## Ir(acac)3 adsorbed on Ir(111) precovered with 3.7 CH3 per nm², 1.61 nm² cell, acac: acetylacetonate
optB88-vdW//rev-vdW-DF2 results
remark: the same calculation in rev-vdW-DF2 missed its lab check on clean surfaces
energy of adsorption (negative = exothermic): -1.54 eV
coverage-induced change in adsorption energy from the clean surface (positive if weaker): 0.68 eV

## sapphire (Al₂O₃), Nb atom occupying an Al lattice site (NbAl), charge -1, spin 3/2, about C3 symmetry, nucleus: Nb with 6 O at 2.11 to 2.16 Å, part of the defect and with the most spin
r2SCAN on HSE06 geometries results
N↑ − N↓ in the atom's Voronoi cell: 2.182 electrons

## Sc at the Σ7 (321)[-111] symmetric tilt grain boundary in bcc Mo, substituting for Mo, 5.38 solute atoms per nm²
PBEsol + Landauer transport results
remark: the same calculation in r2SCAN missed its lab check on pure metals' clean boundaries; the solute changed the boundary's structure; may not be converged
solute contribution to the specific grain boundary resistance: 0.157 fΩ m²
RA: 0.895 fΩ m²
⟨R⟩, average electron reflection probability: 52.4 %
specific Landauer conductance (per unit area): 0.5856 ×10¹⁵ S/m²

## the reaction Al(C2H5)3Cl* → Al(C2H5)2Cl* + C2H5* on Al-terminated NiAl(100)
rev-vdW-DF2 results
Al-C bond length in the transition state (breaking bond): 2.78 Å
imaginary frequency of the transition state (magnitude, rigid slab): 68 cm-1
transition-state net Bader charge of the adsorbate: -1.03 e
zero-point energy contribution to the forward activation barrier: -0.02 eV

## low quartz (SiO₂), complex formed by a Zr atom occupying a Si lattice site and the O self-interstitial (Zr_Si–Oᵢ), global-minimum configuration found for each charge state
DD-r2SCAN results
remark: not checked against measurements
double acceptor level (-/2-) above Ev: 5.81 eV

## hydroxylated bixbyite Y₂O₃(111) surface with 3.1 bridging OH/nm², band of the O-H stretch of OH bonded to three Y (one mode per cell) at the reacting site after the step O-H* + MoO2Cl2 → O-MoO2Cl* + HCl, 1.9 nm² surface cell
rev-vdW-DF2 results
remark: such values missed their lab check in r2SCAN+rVV10; the product may have lower forms
harmonic frequency ω: 3694 cm-1

## single Si vacancy in the near-interface region of HfO₂ on (001)-oriented Si, 8.5 Å into the Si from interface 2, the lower (001) face of Si against HfO2, at a site bonded to 4 Si, Fermi level at the VBM of Si, against Si
HISS results
remark: one site in one model; not checked against measurements
ΔEf, charge state 0: 4.57 eV
ΔEf, charge state -1: 5.52 eV

## IrF₆* on Si-terminated IrSi(011) (b < a < c) at a preadsorbed H coverage of 10.2 nm⁻², supercell area of 1.57 nm²
optB88-vdW//rev-vdW-DF2 results
remark: the same calculation in rev-vdW-DF2 missed its lab check on clean surfaces; it may split as it lands
coverage-induced change in adsorption energy from the clean surface (positive if weaker): 0.53 eV

## tungstenite (WS₂) in P6₃/mmc, No. 194, complex formed by a C atom occupying a S lattice site and a C atom occupying a S lattice site (CS–CS), 2H polytype, at the measured lattice, charge -2, D3h symmetry, local vibrational mode: the 3rd highest of 5, shared by the defect's C and C
r²SCAN results
¹²C→¹³C isotope shift of the harmonic frequency with both defect C atoms substituted: -25.3 cm-1

## thin-film Al₀.₆₇Sc₀.₃₃N(0001) capacitor (wurtzite phase, IrO₂-terminated SrIrO₃(001) electrodes, short-circuited), 8 cation planes thick, ordered alloy with zigzag chains of the rarer cation, cubic perovskite SrIrO3 strained to fit the film, single domain, polarity named as it started, planes counted from the interface that the polarization points away from
r2SCAN+rVV10 results
remark: not checked against measurements; the electrode is strained by up to 5.1%; the film didn't stay uniform, so its phase and any polarization are only the starting ones; an electrode reconstructed; an interface reacted
polar cation–anion offset (out of plane, cation plane no. 1): 0.71 Å
polar cation–anion offset (out of plane, cation plane no. 2): 0.47 Å
polar cation–anion offset (out of plane, cation plane no. 3): 0.47 Å
polar cation–anion offset (out of plane, cation plane no. 4): 0.47 Å
polar cation–anion offset (out of plane, cation plane no. 5): 0.47 Å
polar cation–anion offset (out of plane, cation plane no. 6): 0.48 Å

## GaN, complex formed by a Be atom occupying a Ga lattice site and a F atom occupying a N lattice site (BeGa–FN), overall spin moment 1 μB when the defect charge is 0, 0 μB when it is -1
DD-r2SCAN + one-dimensional multiphonon theory with HSE06 coupling results
remark: one charge is never the lowest (negative U); such values missed their lab check badly, and real capture can be far faster
direct multiphonon electron capture cross-section at 300 K, charge state 0: 1e-13 cm²

## a-InGaZnO₄ obtained at a quenching rate of 3 K ps⁻¹, O atom (neighbours Ga at 1.77 Å (which has 4 O), Zn at 1.94 Å (4 O), In at 2.15 Å (5 O); 1.8 Å from the defect) at an O vacancy (charge +2; the missing O was bonded to 1 In, 1 Ga and 1 Zn; nearest metals Ga at 2.2 Å, In at 2.3 Å, Zn at 2.3 Å, Zn at 2.7 Å and Zn at 3.2 Å), 1 eV line broadening, absolute energy scale set by the measured peak of ZnO
r2SCAN with a full core hole results
remark: such values missed their lab check; a learned potential made the glass
O K-edge onset energy (σ = 0.25 Mb): 531.99 eV
E_centroid (O K-edge XAS, 528–548 eV): 538.77 eV
O K-edge XAS peak position (1st of 4 peaks): 533.7 eV
energy of the 2nd of 4 peaks in the O K-edge XANES: 537.6 eV
energy of the 3rd of 4 peaks in the O K-edge XAS spectrum: 541.3 eV
O K-edge XANES peak energy (peak 4 of 4): 546.1 eV